Computed values

Task: estimate the r2SCAN meta-GGA result for a Zn atom (bonded to 4 O at 1.87 to 2.10 Å) in amorphous InGaZnO4 of low density (5.24 g/cm³) (defect-free, quenched sample 7) (remark: such values missed their lab check; a learned potential made the glass).
Answer: ⁶⁷Zn quadrupolar coupling constant C_Q -29.9 MHz and η (EFG) 0.24

Q: What does LAK on r2SCAN geometries give for a Zn atom (bonded to 4 O; to 5 O without the defect; 2.42 Å from the defect) at an O vacancy (charge +2; the missing O was bonded to 1 In, 1 Ga and 2 Zn; nearest metals Zn at 2.4 Å, In at 2.5 Å, Zn at 2.7 Å, Zn at 2.9 Å and Ga at 3.0 Å) in amorphous In-Ga-Zn oxide (In:Ga:Zn = 1:1:2) (remark: such values missed their lab check; a learned potential made the glass; includes a lasting rearrangement of the glass)?
A: The ⁶⁷Zn quadrupolar coupling constant C_Q is 21.0 MHz.

Task: estimate the r2SCAN meta-GGA result for a Zn atom (bonded to 4 O at 1.96 to 2.02 Å) in a-In–Ga–Zn–O with cation ratio In:Ga:Zn = 5:1:6 (pristine structure from quench run 3) (remark: such values missed their lab check; a learned potential made the glass; the sign means little, as η is near 1).
Answer: ⁶⁷Zn quadrupolar coupling constant C_Q 14.5 MHz and η (EFG) 0.92

Q: What does HSE06 on r2SCAN geometries give for a Zn atom (bonded to 4 O; 2.85 Å from the defect) at an O vacancy holding two H (charge 0; as two H on metals; the missing O was bonded to 3 In and 1 Zn; nearest metals In at 2.1 Å, Zn at 2.1 Å, In at 2.2 Å, In at 2.6 Å and Zn at 2.9 Å) in In-Zn-O in the amorphous phase (In:Zn at. ratio 1:3) (remark: such values missed their lab check; a learned potential made the glass; the sign means little, as η is near 1)?
A: The ⁶⁷Zn quadrupolar coupling constant C_Q is -20.7 MHz.